Calculated properties

* bare, unpassivated (001) surface of the C54 polymorph of TiSi2, surface Ti atom (bonded to 8 Si, and to Cl of the adsorbate; level with the adsorbate-free surface's top heavy atom; one of 3 alike) beside reacted WCl5 (split into Cl4W (on Si and Ti) and Cl (on Ti)), coverage = 0.64/nm2: r2SCAN ΔSCF on r2SCAN+rVV10 geometries (remark: its lab check passed, but had no case like this; the thin slab distorts; the surface is metastable, as it has a lower form; its calibration, in a metal, may not carry over; other products may be lower) Ti 2p3/2 binding energy (referenced to the Fermi level, calibrated to one measured line) 454.10 eV
* clean TiN(100) surface, surface Ti atom (bonded to 5 N, and to Cl of the adsorbate; level with the adsorbate-free surface's top heavy atom; one of 5 alike) beside reacted WCl6 (split into Cl4W (on N and Ti) and 2 × Cl (on Ti)), coverage = 0.86/nm2: r2SCAN ΔSCF on r2SCAN+rVV10 geometries (remark: its lab check passed, but had no case like this; its calibration, in a metal, may not carry over; other products may be lower) Ti 2p3/2 binding energy (referenced to the Fermi level, calibrated to one measured line) 455.01 eV
* anatase TiO2(001) hydroxylated to 4.7 terminal OH groups/nm², surface Ti atom (bonded to 4 O, and to 2 N of the adsorbate; 1.4 Å below the adsorbate-free surface's top heavy atom) beside the adsorbed product of the step OH* + N2H4 → NHNH2* + H2O, coverage = 0.78/nm2: PBEsol ΔSCF on r2SCAN+rVV10 geometries (remark: the real surface's full reconstruction is left out; its calibration, in a metal, may not carry over; the product may have lower forms; less sure for a transition metal in a compound) Ti 2p3/2 binding energy (referenced to the vacuum level of the adsorbate-free surface, calibrated to one measured line) 462.43 eV
* Ti3AlC(001)–amorphous HfO2–Ti3AlC(001) junction, Ti atom (bonded to 1 O at 2.08 Å, 1 C at 2.10 Å and 4 Al at 2.73 to 3.08 Å; bonded to the added O; 1.8 Å into the electrode from the electrode's outer plane) at O on C's site (2.0 Å into the electrode from the electrode's outer plane) in a stack: r2SCAN ΔSCF (remark: atoms' shifts narrowly missed their lab check; one small model of the interface; the stack's own moments are left out) Ti 2p3/2 BE (vs. E_F, calibrated to one measured line) 454.34 eV, ΔBE of Ti 2p (reference: mean line inside the electrode, defect absent) 0.11 eV
* F-covered AlN(0001) (3 F per 4 topmost Al), Ti atom (bonded to 4 Cl, and to 2 F of the surface) of intact adsorbed TiCl4, coverage = 1.00/nm2: HSE06 ΔSCF on r2SCAN+rVV10 geometries (remark: its lab check passed, but had no case like this; the slab has an unscreened polarization field; the slab's own field lowers the top's lines by roughly 0.55 eV against the substrate's; its calibration, in a metal, may not carry over; a bond of the surface opens; less sure, as electrons probably drifted into a level that the hole pulls down; less sure for a transition metal in a compound) Ti 2p3/2 binding energy (referenced to the vacuum level of the adsorbate-free surface, calibrated to one measured line) 465.09 eV